{"formula": "MoO₂Cl₂ on CO/Mo(110) at a precoverage of 7.1 CO/nm²", "case": "cell cross-section 1.12 nm^2", "xc": "RPBE//rev-vdW-DF2", "remark": "the same calculation in rev-vdW-DF2 missed its lab check on clean surfaces; it may split as it lands", "adsorption energy (negative if bound) [eV]": -1.09, "change in adsorption energy from the clean surface (positive if weaker) [eV]": 1.79}
{"formula": "Zr(NEtMe)4 adsorbed on β-Si3N4(0001) with 6.0 OH and 6.0 NH per nm²", "case": "non-dissociative adsorption, θ = 0.67 nm⁻²", "xc": "RPBE-D3//r2SCAN+rVV10", "remark": "not checked against measurements; the surface is metastable, as it has a lower form; at best metastable, as a reacted form is lower in r2SCAN+rVV10", "adsorption energy (negative if bound) [eV]": -0.88}